Q: What does r2SCAN+rVV10 give for potassium nickel chloride (K$_{2}$NiCl$_{6}$) (Fm$\bar{3}$m)?
A: The magnetic moment per atom is 0.44 Bohr magnetons per atom.

Q: What does r2SCAN give for Rb$_{2}$AlHF$_{4}$ (P4/mmm)?
A: The magnetic moment per atom is 0.00 Bohr magnetons per atom.

Task: estimate the r2SCAN+U result for potassium nickel oxide (KNiO$_{2}$) (P2$_{1}$2$_{1}$2$_{1}$).
Answer: magnetic moment per atom 0.00 Bohr magnetons per atom

Task: estimate the r2SCAN result for sodium copper manganese telluride (NaCuMnTe$_{2}$) (Fdd2).
Answer: magnetic moment per atom 0.00 Bohr magnetons per atom

Q: What does r2SCAN+rVV10 give for FeTeI (I2$_{1}$2$_{1}$2$_{1}$)?
A: The magnetic moment per atom is 0.00 Bohr magnetons per atom.

Task: estimate the r2SCAN+rVV10 result for NbOTe (P4/nmm).
Answer: magnetic moment per atom 0.00 Bohr magnetons per atom

Task: estimate the r2SCAN result for KCaMnO4 (Fdd2) (remark: the magnetic order is undecided).
Answer: magnetic moment per atom 0.29 Bohr magnetons per atom

Task: estimate the PBEsol result for rubidium silver iridium fluoride (Rb$_{2}$AgIrF$_{6}$) (Fm$\bar{3}$m).
Answer: magnetic moment per atom 0.00 Bohr magnetons per atom

Q: What does r2SCAN give for cerium nickel phosphide (CeNiP$_{2}$) (Pmm2)?
A: The magnetic moment per atom is 0.00 Bohr magnetons per atom.

Q: What does r2SCAN give for sodium tin sulfide (Na$_{4}$Sn$_{3}$S$_{8}$) (P$\bar{4}$)?
A: The magnetic moment per atom is 0.00 Bohr magnetons per atom.

Task: estimate the r2SCAN result for Ba2CaGa6 (P6/mmm).
Answer: magnetic moment per atom 0.00 Bohr magnetons per atom

Q: What does r2SCAN give for Mn4InAl3 (P4/mmm)?
A: The magnetic moment per atom is 0.00 Bohr magnetons per atom.

Q: What does r2SCAN give for TlPF6 (Fm-3m)?
A: The magnetic moment per atom is 0.00 Bohr magnetons per atom.

Task: estimate the r2SCAN+D4 result for Sb$_{2}$TeSe$_{2}$ (R3m).
Answer: magnetic moment per atom 0.00 Bohr magnetons per atom

Task: estimate the PBE result for the Nb-Bi compound Nb$_{3}$Bi (Pm$\bar{3}$n).
Answer: magnetic moment per atom 0.00 Bohr magnetons per atom

Q: What does HSE06 give for barium strontium bismuth oxide (BaSrBi$_{2}$O$_{6}$) (R3)?
A: The magnetic moment per atom is 0.00 Bohr magnetons per atom.

Q: What does r2SCAN+rVV10 give for manganese chromium iodide (Mn$_{2}$CrI$_{6}$) (C2/m)?
A: The magnetic moment per atom is 0.00 Bohr magnetons per atom.

Q: What does r2SCAN give for lithium ruthenium oxide (Li$_{2}$RuO$_{4}$) (Pc)?
A: The magnetic moment per atom is 0.00 Bohr magnetons per atom.

Task: estimate the r2SCAN result for cesium sodium iron arsenide (Cs$_{2}$NaFe$_{3}$As$_{4}$) (Ibam).
Answer: magnetic moment per atom 0.00 Bohr magnetons per atom

Task: estimate the r2SCAN result for lithium molybdenum oxide (Li$_{4}$Mo$_{3}$O$_{8}$) (R3m).
Answer: magnetic moment per atom 0.00 Bohr magnetons per atom

Q: What does r2SCAN+rVV10 give for aluminum rhodium oxide (Al$_{3}$RhO$_{6}$) (R3)?
A: The magnetic moment per atom is 0.00 Bohr magnetons per atom.

Q: What does r2SCAN give for calcium rhenium boride (CaRe$_{3}$B$_{4}$) (P6$_{3}$/m)?
A: The magnetic moment per atom is 0.00 Bohr magnetons per atom.

Q: What does PBEsol give for NaCaC2N (Cm)?
A: The magnetic moment per atom is 0.00 Bohr magnetons per atom.

Q: What does r2SCAN give for ZrSn(BO3)2 (R-3)?
A: The magnetic moment per atom is 0.00 Bohr magnetons per atom.

Task: estimate the r2SCAN result for barium antimonide (Ba$_{2}$Sb) (I4/mmm).
Answer: magnetic moment per atom 0.07 Bohr magnetons per atom

Task: estimate the r2SCAN+U result for lithium manganese oxide (Li$_{6}$Mn$_{5}$O$_{12}$) (P$\bar{3}$1m) (remark: the magnetic order is undecided).
Answer: magnetic moment per atom 0.22 Bohr magnetons per atom

Task: estimate the r2SCAN result for RbTlF2 (Fd-3m).
Answer: magnetic moment per atom 0.00 Bohr magnetons per atom

Task: estimate the r2SCAN result for silver oxide (Ag$_{4}$O$_{3}$) (C2/m).
Answer: magnetic moment per atom 0.00 Bohr magnetons per atom

Task: estimate the r2SCAN result for Zr3Rh2IrSn3 (P-62m).
Answer: magnetic moment per atom 0.00 Bohr magnetons per atom

Task: estimate the r2SCAN result for Sc3NiAl5 (Imma).
Answer: magnetic moment per atom 0.00 Bohr magnetons per atom

Task: estimate the PBE+U result for rubidium chromium chloride (RbCrCl$_{3}$) (C2/c).
Answer: magnetic moment per atom 0.00 Bohr magnetons per atom

Q: What does r2SCAN give for BaFe$_{2}$Se$_{2}$S$_{2}$ (C2/m)?
A: The magnetic moment per atom is 0.00 Bohr magnetons per atom.